a Si vacancy near the interface of SiO2 on Si0.5Ge0.5(001) strained to Si, 2.2 Å into the Si0.5Ge0.5 from interface 1, at a site bonded to 2 Ge + 2 Si by DFT (r2SCAN) (remark: one site in one model; shallow levels aren't counted) => equilibrium charge state with EF = E_VBM of Si0.5Ge0.5 0.00 e, q (EF at Si0.5Ge0.5 CBM) -1 e